DFT results

Neutral antisite As on the Sb sublattice (As$_{Sb}$) in Cu$_{2}$Mn$_{2}$AsSb (space group No. 99) (24-atom supercell) was studied in GGA-PBEsol, where its mean outward shift of the defect site's first shell of neighbours equals -0.098 Å and its largest shift of a host atom equals 0.144 Å.
WMo$_{2}$SnTe$_{8}$ (space group No. 6) was studied in DFT-LDA (remark: doubtful: it includes the strain energy of another functional's geometry), where its formation energy equals 0.0 eV/atom.
Within r2SCAN+D3(BJ), La$_{3}$Si$_{2}$ (space group No. 127) (remark: doubtful: it includes the strain energy of another functional's geometry) is found to have a formation energy of -0.7 eV/atom.
Within GGA-PBEsol, Ag$_{2}$GaSn (space group No. 187) is found to have a density of states within about 0.2 eV of the Fermi level of 0.371 states/eV per atom.
Au substituting for Rh in RuRhAl2 (space group P4/mmm) (25% Au) was studied in r2SCAN meta-GGA, where its lattice constant a equals 4.201 Å, its lattice constant c equals 3.044 Å, its mean distance from the doped site to its 8 nearest neighbours equals 2.665 Å and its change in volume per atom equals 1.780 %.
Within PBE0@PBE, the zirconium dioxide (010) surface (space group No. 62) (3.4 Å thick film) is found to have an ionization potential of 8.8 eV.
Within PW91, Sc$_{5}$AlN$_{6}$ (space group No. 12) (remark: doubtful: it includes the strain energy of another functional's geometry) is found to have a formation energy of -1.8 eV/atom.
Within SevenNet-l3i5 (machine-learned potential), TaNbAsP (space group No. 7) is found to have a volume of 17 Å³/atom.